A mercury-for-germanium substitution (HgGe) in rutile germanium oxide (charge 0, spin 1, about D2h symmetry, nucleus: O with 2 Ge at 1.84 Å and 1 Hg at 2.06 Å, 2.06 Å from the atom with the most spin, mean of 2 alike) was studied in HSE06, where its principal ¹⁷O hyperfine value (smallest in size) equals -30.4 MHz, its principal ¹⁷O hyperfine value (middle in size) equals -31.0 MHz, its principal ¹⁷O hyperfine value (largest in size) equals -80.6 MHz and its core-polarization part of the isotropic ¹⁷O hyperfine coupling equals 13.4 MHz.

The magnesium-nitrogen pair (MgIn–NO) in bixbyite indium sesquioxide [Ia-3, No. 206] (charge +1, spin 1/2, on the In site with 6 O at a mean 2.19 Å, about C1 symmetry, nucleus: O with 1 N at 1.37 Å and 1 Mg at 2.12 Å, 1.37 Å from the atom with the most spin) was studied in HSE06, where its principal ¹⁷O hyperfine value (smallest in size) equals 15.0 MHz, its principal ¹⁷O hyperfine value (middle in size) equals 18.7 MHz, its principal ¹⁷O hyperfine value (largest in size) equals -109 MHz and its core-polarization part of the isotropic ¹⁷O hyperfine coupling equals 34.2 MHz.

A tungsten-for-hafnium substitution (WHf) in ordered Hf0.5Zr0.5O2 [Pc, No. 7] (polar orthorhombic phase, Hf and Zr in alternate (001) planes, charge 0, spin 1, about C1 symmetry, nucleus: O with 1 W at 2.08 Å, 2 Zr at 2.14 to 2.26 Å and 1 Hf at 2.26 Å, 2.08 Å from the atom with the most spin) was studied in HSE06, where its principal ¹⁷O hyperfine value (smallest in size) equals 0.45 MHz, its principal ¹⁷O hyperfine value (middle in size) equals -3.79 MHz, its principal ¹⁷O hyperfine value (largest in size) equals 6.20 MHz and its core-polarization part of the isotropic ¹⁷O hyperfine coupling equals 1.47 MHz.

The fluorine-lanthanum pair (FO–LaZr) in zircon (ZrSiO4) (charge +1, spin 1/2, about C1 symmetry, nucleus: O with 1 Si at 1.66 Å and 2 Zr at 2.21 to 2.30 Å, 2.26 Å from the atom with the most spin) was studied in HSE06 (remark: the defect's images may have set the spin's place), where its principal ¹⁷O hyperfine value (smallest in size) equals 2.99 MHz, its principal ¹⁷O hyperfine value (middle in size) equals 4.49 MHz, its principal ¹⁷O hyperfine value (largest in size) equals -170 MHz and its core-polarization part of the isotropic ¹⁷O hyperfine coupling equals 49.1 MHz.

The silicon-oxygen pair (Si_{Zr}–O_{i}) in baddeleyite (zirconium oxide) (charge -1, spin 1/2, about C1 symmetry, nucleus: O with 3 Zr at 2.09 to 2.15 Å, 2.66 Å from the atom with the most spin) was studied in HSE06 (remark: this charge is never the stable one), where its principal ¹⁷O hyperfine value (smallest in size) equals -4.05 MHz, its principal ¹⁷O hyperfine value (middle in size) equals -4.10 MHz, its principal ¹⁷O hyperfine value (largest in size) equals -11.1 MHz and its core-polarization part of the isotropic ¹⁷O hyperfine coupling equals 1.71 MHz.

The lithium-hydrogen pair (Li_{Ga}–H_{i}) in monoclinic gallia (charge 0, spin 1/2, on the Ga site with 4 O at a mean 1.84 Å, about C1 symmetry, nucleus: O with 2 Ga at 1.89 to 2.00 Å and 1 Li at 1.90 Å, with the most spin) was studied in HSE06, where its principal ¹⁷O hyperfine value (smallest in size) equals 64.2 MHz, its principal ¹⁷O hyperfine value (middle in size) equals 67.0 MHz, its principal ¹⁷O hyperfine value (largest in size) equals -311 MHz and its core-polarization part of the isotropic ¹⁷O hyperfine coupling equals 107 MHz.

N on O's site next to Ta on Hf's site in HfO2 [Pca21] (charge +1, spin 1/2, on the O site with 3 Hf at a mean 2.10 Å, about C1 symmetry, nucleus: O with 1 Ta at 2.14 Å and 3 Hf at 2.16 to 2.28 Å, 2.63 Å from the atom with the most spin) was studied in HSE06 (remark: the electron may be partly the host's own), where its principal ¹⁷O hyperfine value (smallest in size) equals -10.6 MHz, its principal ¹⁷O hyperfine value (middle in size) equals -10.7 MHz, its principal ¹⁷O hyperfine value (largest in size) equals -32.6 MHz and its core-polarization part of the isotropic ¹⁷O hyperfine coupling equals 5.70 MHz.

A manganese-for-titanium substitution (MnTi) in tetragonal strontium titanium oxide [I4/mcm, No. 140] (charge -1, spin 2, about C1 symmetry, nucleus: O with 1 Ti at 1.93 Å, 1 Mn at 1.95 Å and 4 Sr at 2.62 to 2.87 Å, 1.95 Å from the atom with the most spin) was studied in HSE06 (remark: some of the distortion may be the host's own), where its principal ¹⁷O hyperfine value (smallest in size) equals -0.63 MHz, its principal ¹⁷O hyperfine value (middle in size) equals -3.04 MHz, its principal ¹⁷O hyperfine value (largest in size) equals -3.81 MHz and its core-polarization part of the isotropic ¹⁷O hyperfine coupling equals 0.34 MHz.